the SnTi₂Zn(100) surface (space group I4/mmm) (film 4.0 angstroms in thickness) was studied in rev-vdW-DF2, where its average DOS within approximately ±0.2 eV of the Fermi level equals 2.008 states/eV per atom.
CrMo (space group Pm3̄m) was studied in MS-PBEl, where its average DOS within approximately ±0.2 eV of the Fermi level equals 0.490 states/eV per atom and its mean Fermi velocity ⟨vF⟩ equals 5.371 10⁵ m/s.